DFT results

Calculations on trigonal Mg₃Al₄N₆ [P3̄m1, #164] with G₀W₀@r2SCAN yield a computed minimum direct band gap (G0W0+SOC) of 2.23 eV and a computed Eg,dir − Eg (G0W0+SOC) of 0.00 eV.